Task: estimate the HSE06 result for a (110)-oriented surface of Al4Pt2RhRu (P4mm) (thickness t = 10.9 Å).
Answer: density of states within about 0.2 eV of the Fermi level 0.260 states/eV per atom

Task: estimate the r2SCAN+rVV10 result for a (100)-oriented surface of BiMnS2Br (C2/m) (thickness t = 18.7 Å) (remark: not the ground state).
Answer: net magnetic moment 1.0 μB/atom

Task: estimate the HSE06 result for Au substituting for Cu (4-fold site) in MgCu5O8 (I-4m2) (1 in 10) (remark: not the ground state; doubtful: the cells may be in different spin or electronic states, so their differences needn't come from the stated change).
Answer: net spin moment of the cell 16 μB

Q: What does MACE-MPA-0 (machine-learned potential) give for a neutral vacancy on the hafnium sublattice (10-fold site) in a sheet of Hf3Se2 (Hf-rich case, periodic cell with 20 atoms)?
A: The formation energy is 2.5 eV.

Task: estimate the PET-OMAD-S (machine-learned potential) result for substitutional palladium on the rhodium site in PtRhV6 (Pm-3) (site fraction 1/4).
Answer: substitution energy 0.6 eV

Q: What does mBEEF give for neutral antisite tellurium on the niobium sublattice in NbTe5 (Cmcm) (Nb-rich case, periodic cell with 36 atoms) (remark: doubtful: it includes the strain energy of another functional's geometry)?
A: The formation energy is 3.2 eV.

Task: estimate the PET-OMAD-S (machine-learned potential) result for InLaMgSr (F-43m) (remark: without LO-TO splitting).
Answer: highest zone-center phonon frequency 172 cm-1

Task: estimate the r2SCAN result for FeLaGe3 (I4mm).
Answer: theoretical band gap 0.0 eV